DFT results

Formula; Case; Method; Remark; log10[uptake rate on W(110) / uptake rate on SiO2] at 150 °C; log10[uptake rate on W(110) / uptake rate on SiO2] at 250 °C; log10[uptake rate on W(110) / uptake rate on SiO2] at 350 °C
bare W(110) versus amorphous SiO2 with 4.1 OH per nm²; "initial uptake of (cyclopentadienyl)trimethoxohafnium after the inhibitor acetylacetone (enol) (100 Pa; a layer with a one-molecule gap in each cell wherever it stays), precursor at 10 Pa"; transition-state theory on rev-vdW-DF2//r2SCAN+rVV10 (no better than guessing on published processes); "this method missed its lab check on sticking probabilities; first steps on ideal surfaces, not a film's selectivity; one patch of a glass that a learned potential made; the slab has a lower form; this approach missed its lab check on selectivity; uptake on W(110) is rough"; -0.1; -1.3; -1.6